{"formula": "LaMgPtZn2", "sg": "Imm2", "xc": "r²SCAN", "interband ε2 (0.5 eV)": 69, "interband ε2 (0.75 eV)": 60, "interband ε2 (1 eV)": 42, "interband ε2 (1.25 eV)": 28, "interband ε2 (1.5 eV)": 22, "interband ε2 (2 eV)": 13}